DFT results

Calculations on the band of the bend of OH bonded to Hf and Si (the lower in wavenumber of 2 such; one mode per cell) at the reacting site before the step Hf-O-H* + SiH(NMe2)3 → Hf-O-SiH(NMe2)2* + HNMe2 (earlier: HfCl4 binds at O-H and loses Cl as HCl, then H2O replaces the grafted group's Cl with OH, releasing HCl (three times)) on OH-terminated α-cristobalite SiO2(101) with 4.9 single Si-OH groups per nm² (1.6 nm² surface cell) with rev-vdW-DF2 (remark: such values missed their lab check in r2SCAN+rVV10; less sure, as it couples to atoms that were held) yield a harmonic normal-mode frequency of 499 cm^-1. Calculations on the band of the rock of CH3 bonded to N (the 3rd highest in wavenumber of 3 such; 4 modes per cell) at the reacting site before the step N-Hf(NH2)(NMe2)2* + NH3 → N-Hf(NH2)2(NMe2)* + HNMe2 (earlier: Hf(NMe2)4 binds at N-H and loses NMe2 as HNMe2, then NH3 replaces the grafted group's NMe2 with NH2, releasing HNMe2) on β-Si3N4(0001) with NH2 and NH coverages of 6.0 and 6.0 nm⁻² (1.5 nm² surface cell) with rev-vdW-DF2 (remark: such values missed their lab check in r2SCAN+rVV10) yield an intensity-weighted average harmonic wavenumber of 1046 cm^-1. With r²SCAN+rVV10, we obtain for the band of the antisymmetric Si-C stretch of CH3 bonded to Si (mixed with the rock of CH3 bonded to Si; one mode per cell) at the reacting site after the step O-H* + SiMe2(NMe2)2 → O-SiMe2(NMe2)* + HNMe2 on hydroxylated alpha-Al2O3 (0001) carrying 15.3 × 10¹⁴ bridging OH/cm² (1.4 nm² surface cell) (remark: such values missed their lab check in r2SCAN+rVV10; the product may have lower forms) a harmonic normal-mode frequency of 666 cm^-1 and a harmonic wavenumber with deuterium substituted for hydrogen of 534 cm^-1. Calculations on the band of the symmetric Si-Cl stretch of Cl bonded to Si (mixed with the Si-Cl stretch of Cl bonded to Hf and Si; one mode per cell) at the reacting site after the step SiCl4 → SiCl3* + Cl* on bare (-111) surface of monoclinic HfO2 (1.3 nm² surface cell) with GGA-PBEsol (remark: such values missed their lab check in r2SCAN+rVV10; the product may have lower forms) yield a harmonic normal-mode frequency of 547 cm^-1. Calculations on a loss peak (mostly the antisymmetric deformation of CH3 bonded to three Mo) in the infrared difference spectrum (after less before, reacting groups only, field normal to the surface, 20 cm-1 line width) of the step Me* + H* → CH4 (earlier: CH4 dissociates at a bond to H) on adsorbate-free Mo(110) (1.1 nm² surface cell) with r²SCAN+rVV10 (remark: such values missed their lab check in r2SCAN+rVV10; the product may have lower forms) yield a harmonic normal-mode frequency of 1305 cm^-1. With rev-vdW-DF2, we obtain for the band of the antisymmetric Ru-N stretch of N bonded to C and three Ru (2 modes per cell) at the reacting site after the step NMe2* → NMe* + CH3* (earlier: NMe2 is adsorbed alone) on bare Ru(0001) (1.0 nm² cell) (remark: such values missed their lab check in r2SCAN+rVV10; the product may have lower forms) an intensity-weighted average harmonic wavenumber of 463 cm^-1. With GGA-PBEsol, we obtain for the band of the skeletal bend at Si bonded to three F and Ir (mixed with the Ir-Si stretch of Si bonded to three F and Ir; the higher in wavenumber of 2 such; one mode per cell) at the reacting site before the step F* + SiF3* → SiF4 (earlier: SiF4 dissociates at its bond to F) on adsorbate-free Ir(111) (1.0 nm² surface cell) (remark: such values missed their lab check in r2SCAN+rVV10) a harmonic normal-mode frequency of 439 cm^-1. With RPBE at r²SCAN's lattice, we obtain for B on Ga's site next to interstitial Ga in wurtzite GaN (P63mc) (charge +1, Cs symmetry, local vibrational mode: the highest of 2, mainly a stretch of N-B) a mode frequency (harmonic) of 1750 cm^-1. Calculations on a beryllium-on-gallium substitution in zincblende GaP (F-43m, #216) (charge -1, Td symmetry, local vibrational mode: the 2nd highest of 3, mostly of atoms other than the defect's Be, in a phonon gap) with RPBE at r²SCAN's lattice (remark: its lab check passed, but had no case like this) yield an ω_harm (64-site cell, 1 k-point) of 321 cm^-1. With r²SCAN, we obtain for B on Ge's site next to interstitial Li in diamond-cubic Ge (Fd-3m) (at the measured lattice, charge 0, C3v symmetry, local vibrational mode: the 4th highest of 4) (remark: may depend on the cell's size and k-points) a mode frequency (harmonic) of 355 cm^-1, a harmonic vibrational wavenumber after ⁷Li → ⁶Li substitution of the defect Li atom of 378 cm^-1 and a harmonic LVM frequency for ¹⁰B instead of ¹¹B at the defect B site of 356 cm^-1. Calculations on an aluminum-on-yttrium substitution adjacent to a nitrogen-on-oxygen substitution in cubic Y2O3 (Ia-3, #206) (charge +3, C1 symmetry, local vibrational mode: the highest of 6) with PBEsol at r²SCAN's lattice (remark: its lab check passed, but had no case like this) yield a mode frequency (harmonic) of 895 cm^-1. With GGA-PBEsol, we obtain for the band of the C-N stretch of N bonded to C and Mo (mixed with the rock of CH3 bonded to C; skeletal bend at C bonded to three C and N; the 2nd highest in wavenumber of 3 such; one mode per cell) at the reacting site after the step Si-H* + Mo(NtBu)2(NMe2)2 → Si-Mo(NtBu)2(NMe2)* + HNMe2 on 2×1-reconstructed (100) face of silicon with one hydrogen atom chemisorbed on every dimer atom (1.2 nm² surface cell) (remark: the product may have lower forms) a harmonic normal-mode frequency of 1189 cm^-1.